[DFT (LDA)] Hf3TiN4 in R-3m: electronic density of states near the Fermi level (within about 0.2 eV) = 0.296 states/eV per atom
[DFT-PBEsol] PbTi₃ in P6₃/mmc, #194: electronic density of states near the Fermi level (within about 0.2 eV) = 1.112 states/eV per atom
[DFT-PBE] PtVTe₄ in P2/m, #10, -1.2% biaxial strain in the (001) plane: electronic density of states near the Fermi level (within about 0.2 eV) = 0.514 states/eV per atom, spin polarisation near the Fermi level = 40.77 %, maximum site-projected spin moment = 2.042 Bohr magnetons
[LAK] NiAs-type molybdenum mononitride in P6₃/mmc, #194, -3% uniaxial strain along [0001]: electronic density of states near the Fermi level (within about 0.2 eV) = 0.444 states/eV per atom, mean magnitude of the group velocity on the Fermi surface = 7.141 10⁵ m/s
[RPBE] LiNb in Pm3̄m, #221: electronic density of states near the Fermi level (within about 0.2 eV) = 0.636 states/eV per atom, mean magnitude of the group velocity on the Fermi surface = 4.911 10⁵ m/s
[PBEsol+SOC] SiGe in I-4m2: electronic density of states near the Fermi level (within about 0.2 eV) = 0.359 states/eV per atom
[DFT-r2SCAN] delta′-NbN in P63/mmc, started as P63/mmc: electronic density of states near the Fermi level (within about 0.2 eV) = 0.182 states/eV per atom, mean magnitude of the group velocity on the Fermi surface = 4.625 10⁵ m/s
[DFT-PBEsol] GaReBe₄ in F4̄3m, #216: electronic density of states near the Fermi level (within about 0.2 eV) = 0.538 states/eV per atom
[DFT (LDA)] molybdenum diarsenide (MoAs₂) in I4/mmm, #139: electronic density of states near the Fermi level (within about 0.2 eV) = 0.681 states/eV per atom
[DFT (LDA)] Sn₂Pd₃Ni₃ in Pmm2, #25: electronic density of states near the Fermi level (within about 0.2 eV) = 0.542 states/eV per atom
[PBE+U] MnTiSr₂O₆ in P4/mmm, #123 (remark: not the ground state; doubtful): electronic density of states near the Fermi level (within about 0.2 eV) = 0.067 states/eV per atom, spin polarisation near the Fermi level = -9.34 %
[DFT-PBEsol] NiScInO₄ in I4mm, #107: electronic density of states near the Fermi level (within about 0.2 eV) = 0.265 states/eV per atom, spin polarisation near the Fermi level = -45.94 %, maximum site-projected spin moment = 0.372 Bohr magnetons